Computed values

When Au on Al's site in α-AlF3 [R-3c] is calculated with r2SCAN (remark: this charge state isn't settled), the closest gold–fluorine distance, charge state -2 is 2.04 Å, the displacement of Au from the lattice site in charge state -2 is 1.03 Å, the closest gold–aluminum distance, charge state -4 is 2.27 Å and the displacement of Au from the lattice site in charge state -4 is 1.49 Å.